Calculated properties

| crystal | symmetry | case | functional | remark | result |
|---|---|---|---|---|---|
| reaction TiN(s) + Ti(CH3CH(CH3)O)4(g) → 2 TiO2(s) + 5 C(s) + 1/2 N2(g) + 7 CH4(g) | - | - | r2SCAN+rVV10//rev-vdW-DF2 | this method missed its lab check, putting depositions too far uphill | electronic reaction energy -5.59 eV; reaction free energy with each gas at 1 bar (200 °C) -9.96 eV; reaction free energy with each gas at 1 bar (300 °C) -10.73 eV; reaction free energy with each gas at 1 bar (400 °C) -11.49 eV |
| O vacancy near the interface of SiO2 on both polar faces of 4H-SiC | - | 3.1 Å into the amorphous SiO2 from interface 1, the Si face, (0001), of 4H-SiC against SiO2, total charge 0, reaction: Si-Si + HF → Si-F + H-Si | r2SCAN | one path at one site in one model; not checked against measurements | energy of the initial state relative to the neutral site alone and HF in the gas 0.24 eV; energy of the transition state relative to the neutral site alone and HF in the gas 0.81 eV; energy of the final state relative to the neutral site alone and HF in the gas -1.65 eV |
| reaction HCOOH* → HCO* + OH* on Ir(111) precovered with 1.9 hfac per nm² | - | 1.61 nm² cell, hfac: hexafluoroacetylacetonate | r2SCAN+rVV10//rev-vdW-DF2 | the same calculation in rev-vdW-DF2 missed its lab check on clean surfaces' barriers; the layer rearranges into a higher form than its reference, and a lower one may exist | reverse activation barrier from the separately adsorbed products 0.37 eV |
| amorphous GeO2 | - | one HF molecule, at one cell's lowest site, centred 2.43 Å from the nearest atom of the undisturbed glass, closest contact H to O 1.50 Å | r2SCAN on r2SCAN+rVV10 geometries | not checked against measurements; a learned potential made the glass | solution energy (from the free gas, negative if bound) -0.51 eV |
| hafnon (hafnium silicate) | - | complex of a La-for-Hf substitution and a B-for-Si substitution, charge 0, Cs symmetry, local vibrational mode: the 3rd highest of 3, in a phonon gap | r2SCAN | its lab check passed, but had no case like this | isotope shift of the harmonic wavenumber (¹⁰B in place of ¹¹B at the defect's B) 6.7 cm-1 |
| indium aluminum phosphide InAl3P4 | P-43m, cubic | Cl interstitial, alloy with an ordered atomic arrangement | DD-RSH-CAM | - | distance from the Cl atom to its nearest neighbour, P (charge +1) 2.13 Å; distance from the Cl atom to its nearest neighbour, Al (charge -1) 2.35 Å |
| single Co atom adsorbed on a pseudomorphic Ir bilayer on Rh(111) | - | - | PBEsol | the added element's arrangement is assumed | distance to the nearest Ir atom (at its lowest site) 2.36 Å; height above the clean surface's outermost atom (at its lowest site) 1.78 Å; Bader charge (at its lowest site) 0.38 e; magnitude of its Hirshfeld spin moment (at its lowest site) 1.96 μB; energy in the hcp hollow less that in the fcc hollow -0.081 eV |
| In-Zn-O in the amorphous phase (In:Zn at. ratio 1:2) | - | O atom (bonded to 1 In and 2 Zn; 3.54 Å from the defect) at an O vacancy (charge 0; the missing O was bonded to 1 In and 3 Zn; nearest metals Zn at 1.5 Å, Zn at 1.7 Å, Zn at 1.8 Å, In at 2.8 Å and In at 2.9 Å) | r2SCAN | such values missed their lab check; a learned potential made the glass | quadrupole coupling C_Q of ¹⁷O 3.14 MHz; field-gradient asymmetry η 0.21 |
| gaseous TaF4(NCO) | - | name: tetrafluoro(isocyanato)tantalum | binary-encounter-Bethe (BEB) theory on G0W0 levels//ωB97X-D3(BJ) | not checked against measurements | peak total electron-impact ionization cross section 12.6 Å²; electron energy at the peak of the ionization cross section 108 eV |
| MoF5 adsorbed on the Si-terminated Mo3Si(110) surface precovered with 17.7 Si atoms/nm² | - | periodic surface cell of 1.35 square nanometres | r2SCAN+rVV10//rev-vdW-DF2 | the same calculation in rev-vdW-DF2 missed its lab check on clean surfaces; the surface itself rearranges; an adsorbed state may be short-lived; the search may have missed a lower arrangement of the layer | change in adsorption energy from the clean surface (positive if weaker) 0.68 eV |
| the first transition state in the aqueous cleavage of the Si-O bond of Si(GeH3)3-OH (a cluster model of SiGe) by HF2⁻ | - | 3 further explicit waters, etchant at 1 mol/L, associative path; at this point: Si-F forms and 2 H transfers | ωB97M-V/SMD//B3LYP-D4 | - | Si-O Wiberg bond order (bond to the leaving group) 0.66; intrinsic atomic orbital charge on the central Si 0.62 e; intrinsic atomic orbital charge on the leaving O -0.89 e; Si-F Wiberg bond order (forming bond) 0.08 |
| reaction of TaFI4 with HF to form TaF2I3 and HI in the gas phase | - | - | r2SCAN-D4//ωB97X-D3(BJ) | the same calculation in ωB97M-V missed its lab check on transition metals' reaction enthalpies | reaction enthalpy at 298 K -66.2 kJ/mol |
| bare MgO(100) | - | ordered monolayer of the thiol C4H10S (R-SH → RS* + H*, R = butyl, H* on a surface anion), 3.25 molecules per nm², 2 per cell | rev-vdW-DF2 | this kind of calculation missed its lab check; such changes were mostly too negative; protons moved, so the layer isn't quite the equation's product | change in work function on coating (the step in the vacuum level, with no band bending) 0.55 eV |
| alpha-quartz silica | P3221, trigonal | complex of the Cu interstitial and a B-for-Si substitution, μ_tot(q = +1) = 1 μB, μ_tot(q = 0) = 0 μB | DD-r2SCAN | - | transition level above valence band (+1/0) 4.81 eV; transition level below conduction band (+1/0) 5.77 eV |
| bare (110)-oriented RuAl surface | - | ordered monolayer of the alkyne C20H38 (R-C≡CH → RCC* + ½ H2, R = octadecyl), packing density 5.32 molecules/nm², 2 per supercell | optB88-vdW on rev-vdW-DF2 geometries | not checked against measurements; r2SCAN+rVV10's magnetism here may be an artefact; noisy by about 0.05 eV | work function of the uncoated surface 4.91 eV |
| [Ti(C2H3O2)(H2O)5]²⁺ dissolved in water | - | pentagonal bipyramidal, doublet, ligand bound by 2 carboxyl O; ligand, in any protonation state: acetate | B3LYP-D4/C-PCM with 12 explicit outer waters | - | mean bond length from Ti to the ligand's carboxyl O 2.198 Å; mean bond length from Ti to water 2.109 Å; number of hydrogen bonds donated to the outer waters 10; number of hydrogen bonds accepted from the outer waters 4 |
| P in the Si dangling-bond site backed by two Si and one O, near the interface between HfSiO4 and Si(001) | - | 0.7 Å into the silicon from its upper (001) interface with HfSiO4 (interface 1) | HSE06 | one site in one model; not checked against measurements | passivation reaction energy (negative if exothermic) exchanging atoms with black P and Si (Fermi level at mid-gap of Si) -0.52 eV |
| the gas-phase protolysis Ir(NH2)F5 + NH3 → Ir(NH2)2F4 + HF | - | - | r2SCAN-D4 on a saddle from the learned potential OrbMol-v2 | not checked against measurements; DFT didn't confirm this saddle; strong spin-orbit coupling is left out | transition-state electronic energy relative to the separated reactants (quartet path, step 1 of 2) 95.9 kJ/mol; transition-state electronic energy relative to the separated reactants (quartet path, step 2 of 2) -3.2 kJ/mol |
| N at the coincidence interface of Rh(111) with N-terminated WC-type TaN(0001) | - | 1.00 nm² of interface per solute atom, surface cell ratio 16:13, relative rotation 13.9°, residual TaN strain 1.5% / 1.5% | RPBE | the same calculation in r2SCAN missed its lab check; an idealized interface, with no sites tried inside the TaN; the fracture surfaces are metastable | Rice-Wang change in the work of separation per solute atom (negative if embrittling) (solute on the TaN fracture surface) -0.17 eV |
| HfZrO4 | Pc | Ta on Hf's site next to interstitial O, polar orthorhombic phase, Hf and Zr in alternate (001) planes, charge +1, on the O site with 2 Zr at 2.04 to 2.16 Å and 1 Hf at 2.13 Å, atom: Ta with 7 O at 1.94 to 2.18 Å, part of the defect | r2SCAN ΔSCF | such values missed their lab check, which had only other elements; the frozen core may make Ta's shifts 10 to 20% too large | core-level Ta 4f binding-energy shift (relative to Ta on Hf's site at charge +1) -0.10 eV; initial-state part of the Ta 4f shift (relative to Ta on Hf's site at charge +1) -0.09 eV; final-state (screening) part of the Ta 4f shift (relative to Ta on Hf's site at charge +1) -0.01 eV |
| tantalum aluminum carbide Ta2AlC | P63/mmc, hexagonal | Ge hopping between interstitial positions | optB86b-vdW on r2SCAN geometries | not checked against measurements | migration barrier (within the (001) plane) 0.19 eV; upper bound on the migration barrier (in all three dimensions) 7.34 eV; solution energy at the highest saddle (against bulk Ge) 2.45 eV |
| gaseous Ti(NMe2)3(OSiH3)⁻ | - | doublet, anion of: tris(dimethylamido)(siloxo)titanium | ωB97X-D3(BJ) | - | Hirshfeld spin population on the siloxo ligand 0.02 |
| reaction Ni(CO)4* → Ni(CO)3* + CO* on Ni-terminated δ-Ni2Si(100) (axes b < a < c) precovered with 22.9 Ni per nm² | - | periodic surface cell of 1.05 square nanometres | optB88-vdW//rev-vdW-DF2 | the same calculation in rev-vdW-DF2 missed its lab check on clean surfaces' barriers | energy of the transition state relative to the gas-phase reactant -2.86 eV |
| Ga at the (10-12)[1-210] symmetric tilt grain boundary of hcp Ru | - | 1 solute atom per 0.69 nm² | r2SCAN | only its sign was checked against measurements | Rice-Wang change in the work of separation per solute atom (negative if embrittling) (solute left where the cleavage finds it) -0.55 eV; change in the work of separation per area (solute left where the cleavage finds it) -0.13 J/m² |